DFT results

Compound  Space group  System  Method  Remark  Solute-vacancy binding energy (positive if they attract) [eV]
IrO2  P42/mnm  Au migration by the vacancy mechanism, on Ir's site, paired with a vacancy of Ir  RPBE on r²SCAN geometries  not checked against measurements; a structure wasn't relaxed in its final electronic state  0.09